Crystal  Symmetry  Case  Functional  Remark  Result
Pt4TiZrHf2S16  C2/m  -  SOGGA11-X  doubtful: it includes the strain energy of another functional's geometry  energy of mixing ΔE_mix (reference states: HfZrPt2S8 and HfTiPt2S8, both in space group P2/m) 0.026 meV/atom
In2Nb5  C2/m  (100)-oriented surface, 14.9 Å thick film  LDA  -  calculated bandgap energy 0.00 eV
Cu8Ni  I4/mmm  (001)-oriented surface, 5.3 Å thick film  PBEsol  doubtful  DOS near EF (about ±0.2 eV) 0.431 states/eV per atom
NiCdF4  Cmmm  -  r2SCAN+rVV10  -  net magnetization 0.33 Bohr magnetons per atom
KAsF6  R-3m  (11-20)-oriented surface, 3.7 Å thick film  r²SCAN  -  E_surf 0.12 J/m²
NbW2Mo3  Cmmm  (010) surface, 9.5 Å film  HISS  -  DOS near EF (about ±0.2 eV) 1.002 states/eV per atom
PdLaSi  I4_1md  (110)-oriented surface, 12.0 Å thick film  LDA  doubtful: it includes the strain energy of another functional's geometry  E_surf 1.28 J/m²
CdMgTe2  Pmc2_1  bismuth incorporated on the magnesium sublattice, 1/8 substitution  HSE06  -  calculated largest gap near EF 1.026 eV; calculated occupied-unoccupied gap 0.922 eV; total spin moment per cell 1 μ_B; maximum local spin moment 0.431 μ_B
Ni2Co2Ru  C2/m  (100)-oriented surface, 10.8 Å thick film  HSE12s  doubtful: the cells may be in different spin or electronic states, so their differences needn't come from the stated change  net magnetization 1.62 Bohr magnetons per atom
Pt3NaO4  Pm-3n  phosphorus incorporated on the oxygen sublattice, 1/16 substitution  r2SCAN+D3(BJ)-ATM  -  DOS near EF (about ±0.4 eV) 0.237 states/eV per atom
Ti3Ni4  R-3  Zr substituting for Ni (8-fold site), 12.5% Zr  r2SCAN+SOC  -  DOS near EF (about ±0.4 eV) 0.973 states/eV per atom
Sr2Ca2Bi2S  I4/mmm  (100) surface, 7.8 Å film  r²SCAN  -  E_vac − EF 3.15 eV
Al2Ga6NP7  Cm  neutral aluminum monovacancy (site 2 of 2), 48 atoms/cell  r2SCAN+D3(BJ)  doubtful  total spin moment per cell 1 μ_B
2H-MoTe2  P6_3/mmc  yttrium incorporated on the molybdenum sublattice, 1/8 substitution  HSE06  doubtful: it includes the strain energy of another functional's geometry  substitution energy 0.13 eV
BaMoF6  R-3m  -  BEEF-vdW  -  net magnetization 0.25 Bohr magnetons per atom
tetragonal TiPbO3  -  arsenic incorporated on the titanium sublattice, 1/8 substitution  PET-OMat-S (machine-learned potential)  -  substitution energy 6.64 eV
Tl5Cl3Br2  C2/m  (010)-oriented surface, 4.4 Å thick film  r²SCAN  -  ionization energy 5.81 eV
Pt2Ni5  I4/mmm  (001) surface, 12.0 Å film  PBEsol  -  net magnetization 0.55 Bohr magnetons per atom
CrRh3  P63/mmc  -  mBEEF  -  DOS near EF (about ±0.2 eV) 1.047 states/eV per atom; spin polarisation in the vicinity of the Fermi level 32.40 %; maximum local spin moment 2.916 μ_B
ZnCdMgS3  Cm  neutral interstitial hydrogen atom, 36 atoms/cell  HSE06  -  calculated largest gap near EF 1.806 eV; calculated occupied-unoccupied gap 0.858 eV; total spin moment per cell 1 μ_B; maximum local spin moment 0.163 μ_B
antiperovskite InSc3N  -  phosphorus incorporated on the nitrogen sublattice, 1/8 substitution  HSE06  -  DOS near EF (about ±0.4 eV) 0.398 states/eV per atom
ZnHf4N2  P2_1/m  neutral nitrogen self-interstitial, supercell size: 28 atoms, reference: pure elements  MS-PBEl  doubtful: it includes the strain energy of another functional's geometry  energy of formation -1.13 eV
In2Cu3Pd4  C2/m  -  r²SCAN  -  bulk elastic modulus 151 GPa
BiSc4Te3  Pmm2  -  r²SCAN  -  lattice constant a 4.222 Å; b-axis lattice constant 6.812 Å; length of lattice vector c 7.310 Å; calculated density 6.094 g/cm3; mean distance to the closest neighbouring atom 2.969 Å; mean Bi–neighbor distance (6 nearest neighbors) 2.971 Å
NaLi3B4C4  P-6m2  -  r²SCAN  -  bulk elastic modulus 153 GPa
Bi2CaO4  C2/m  (001)-oriented surface, 6.1 Å thick film  r2SCAN+rVV10  -  E_surf 0.38 J/m²
Y3Cu  P4/mmm  (110) surface, 9.8 Å film  LDA  -  DOS near EF (about ±0.2 eV) 1.487 states/eV per atom
Mo3Co  Pm-3n  -  PBEsol  -  net magnetization 0.34 Bohr magnetons per atom
AuPdNiTa  F222  -  BEEF-vdW  -  volume 15.4 A^3/atom
Ge3Si  Pmc2_1  neutral silicon-on-germanium antisite (site 3 of 3), Ge-rich limit, 32-atom supercell  MS1  doubtful: it includes the strain energy of another functional's geometry  energy of formation -0.15 eV
In2GeS  I-42d  -  r²SCAN  doubtful  hole effective mass (harmonic mean over directions) 0.093 m_0
Ga2RhSc3  P4/mmm  (110)-oriented surface, 9.3 Å thick film  vdW-DF3-opt1  doubtful: it includes the strain energy of another functional's geometry  E_surf 1.50 J/m²